* Rb3CrF7 [P4/mbm, No. 127]: r2SCAN+U and HSE06 electronic dielectric constant 2.19, ionic part of the relative permittivity 5.81, refraction index 1.48, optical anisotropy Δn 0.024, R (below E_g) 0.037, electronic polarizability 12.8 Å³ per formula unit
* La3CuSiS7 [P63, No. 173], valence-band holes: r2SCAN + spin-orbit coupling 300 K Seebeck coefficient when doped to 1e+18 carriers per cubic centimeter 649 μV K⁻¹, 300 K Seebeck coefficient when doped to 1e+19 carriers per cubic centimeter 451 μV K⁻¹, 300 K Seebeck coefficient when doped to 1e+20 carriers per cubic centimeter 259 μV K⁻¹, 300 K Seebeck coefficient when doped to 1e+21 carriers per cubic centimeter 88 μV K⁻¹
* Ba2LuRuO6 [Fm-3m]: r2SCAN meta-GGA mean Ba on-site force constant 94 N/m, mean Lu on-site force constant 251 N/m, mean Ru on-site force constant 549 N/m, mean O on-site force constant 168 N/m
* Ni4Ta2O9 [P-3c1, No. 165], at 300 K: r2SCAN+U phonon thermal conductivity (κ_ph) 8.2 W m⁻¹ K⁻¹, κ_lat without phonon-isotope scattering 8.3 W m⁻¹ K⁻¹, polycrystalline lattice thermal conductivity (100 nm grain size) 4.4 W m⁻¹ K⁻¹, lattice component of thermal diffusivity 2.7 mm²/s, C_V per unit volume 3.01 MJ/(m³ K), heat-capacity-weighted anharmonic linewidth (% of frequency) 2.1